delafossite GaCuO₂, molybdenum dopant on a gallium site (Mo_Ga), 14.3% Mo | PBEsol+SOC | total spin magnetic moment of the cell: 2.994 μB | maximum local spin moment: 2.373 μB | largest single-atom μ_orb (magnitude): 0.058 μB
A15 RhCr₃ (Pm3̄n, no. 223), beryllium dopant on a chromium site (Be_Cr), 1 in 24 | MACE-MPA-0 (machine-learned potential) (remark: doubtful: the cells may differ in a second way, such as a distortion that only some of them made, so their differences needn't come from the stated change) | substitution energy: -0.3 eV
Ba2SnBi2 (Cmc21), (100) surface, 4.7 Å film | DFT (r2SCAN) | theoretical smallest direct gap: 1.258 eV
Al₁₂Co (Im3̄, no. 204) | MACE-MPA-0 (machine-learned potential) | formation energy from the elements: -0.1 eV/atom
MgPbBr4 (P2/m), sheet, 2 layers | HSE06+D3 | theoretical VBM–CBM gap: 3.8 eV
NiS2, (100) film, about 9 Å thick, with Te for the outermost S | DFT-PBEsol | work function φ: 4.4 eV
V₅Si (Cmmm, no. 65) | DFT-PBEsol | cell volume per atom: 13 Å³ per atom
Ba₂As (I4/mmm, no. 139), (100) face, 7.4 Å film | hybrid DFT (HSE06) | near-Fermi-level density of states (DOS, window half-width ≈ 0.2 eV): 0.492 states/eV per atom
Pd₅Ge (C2/m, no. 12) | HISS | theoretical VBM–CBM gap: 0.0 eV
SnCu₄Ba₂Sb₃ (P4̄m2, no. 115), neutral boron in an interstitial position (Bᵢ), 30-atom cell | DFT-PBEsol | near-Fermi-level density of states (DOS, window half-width ≈ 0.4 eV): 0.350 states/eV per atom
Ti₃Zr₃Ge₂Si (P31m, no. 157), neutral germanium vacancy (V_Ge), 27-atom cell | DFT (LDA) | near-Fermi-level density of states (DOS, window half-width ≈ 0.4 eV): 0.785 states/eV per atom
PtCuAl6 (Pmmm), Zn substituting for Al (site 1 of 3), 1 in 24 | optB88-vdW (remark: doubtful: it includes the strain energy of another functional's geometry) | substitution energy: 0.3 eV
Zn₅S₂Se₃ (Cm, no. 8), iron dopant on a zinc site (Fe_Zn) (site 3 of 3), 1 in 15 | DFT-PBEsol | total spin magnetic moment of the cell: 4 μB | maximum local spin moment: 3.139 μB
LaB₂C (R3̄m, no. 166), neutral boron-on-carbon antisite defect (B_C), 48-atom cell, from the pure elements | DFT (r2SCAN) | formation energy E_f: 0.9 eV
SnGeSi₁₄C₄ (Pm, no. 6) | vdW-DF-cx (remark: doubtful: it includes the strain energy of another functional's geometry) | formation energy from the elements: 0.3 eV/atom
Cd₂Cs₂OSe₂ (C2/m, no. 12), (010) face, 10.8 Å film | EV93 | VBM depth below vacuum: 4.1 eV